Computed values

[LDA] Zn3CoN (P4/mmm) (remark: doubtful: it includes the strain energy of another functional's geometry): energy of mixing from Co4N and Zn4N in the Pm-3m structure = -82.75 meV/atom
[LDA] Zn2Co2N (P4/mmm) (remark: doubtful: it includes the strain energy of another functional's geometry): energy of mixing from Co4N and Zn4N in the Pm-3m structure = -209.3 meV/atom